First-principles data

amorphous InGaZnO4, Zn atom (with a share of the trapped electrons; neighbours O at 2.02, 2.04 and 2.05 Å; nearest metal In at 2.52 Å; 3.48 Å from the defect) at interstitial H (charge -1; as a hydroxyl; nearest metals Zn at 2.6 Å, Ga at 2.7 Å, In at 2.7 Å, Zn at 2.8 Å and Ga at 2.8 Å); LAK on r2SCAN geometries (remark: such values missed their lab check; a learned potential made the glass; metals trap two of the electrons, and in HSE06 such forms are almost never as stable as charge +1); quadrupole coupling C_Q of ⁶⁷Zn: 29.9 MHz; field-gradient asymmetry η: 0.49